First-principles data

PBE+D3(BJ) gives orthorhombic Pb₂ZrGeO₆ (Pmm2) a m_h* (harmonic average over directions) of 0.531 m_e.
AM05 predicts that hexagonal YMn₃Hf₃Ge₆ (P6mm) has a net spin moment of 0.42 μ_B/atom.
LDA gives monoclinic TaVO₅ (P2/m) (under an applied pressure of 15 GPa) an effective mass of electrons of 0.83 m_e.
PET-OMAD-S (machine-learned potential) predicts that trigonal YScGaN₃ (P3m1) (-2% isotropic strain within the (0001) plane) has a volume of 11.2 Å³ per atom.
rev-vdW-DF2 predicts that tetragonal SrPbBr₄ (P4/nmm) (under an applied pressure of 4 GPa) has a volume of 27.4 Å³ per atom.
PBE+U predicts that Zr2GeSiO8 (I-4) has a calculated band gap of 3.86 eV.
PBE predicts that tetragonal Pb₂SnTiO₆ (P4/mmm) (remark: doubtful) has an effective mass of electrons of 0.73 m_e.
HSE06 predicts that trigonal YScInN₃ (P3m1) ([0001] axis strained by -3%, remaining dimensions unchanged) has a calculated band gap of 2.24 eV.